First-principles data

formula  symmetry  method  Ca EFG V_zz [10²¹ V/m²]  EFG asymmetry parameter η at Ca  frequency of the highest ⁴³Ca NQR transition [MHz]  ⁴³Ca quadrupolar coupling constant [MHz]
Al2CaZn2  I4/mmm, No. 139  r2SCAN+rVV10  1.23  0.00  0.26  1.22
CaLiSb  Pnma, No. 62  r2SCAN+rVV10  1.00  0.33  0.21  0.98